DFT results

At the PBEsol level, KAgZn3S2O2 (No. 8) (remark: doubtful: the cell and its end members may not have kept one structure) shows an E_mix (ref. KAgZn3O4 and KAgZn3S4, both Cm) of 59.20 meV per atom.